The (001) surface plane of ScTa(PO₄)₂(SO₄) (Cc, #9) was studied in r2SCAN meta-GGA, where its γ_surf equals 1.23 J/m^2.
a (010)-oriented BaAu₂SnS₄ surface (C222₁, #20) was studied in r2SCAN meta-GGA, where its γ_surf equals 0.34 J/m^2.